Computed values

[RPBE] Sn diffusion along the symmetric tilt grain boundary of hcp Ru with boundary plane (11-21) and tilt axis [1-100] (remark: the same calculation in r2SCAN missed its lab check): energy penalty for substitutional occupancy by Sn relative to its most stable state there = 0.00 eV, energy of the Sn_Ru–v_Ru pair above the most favourable Sn configuration there = 1.20 eV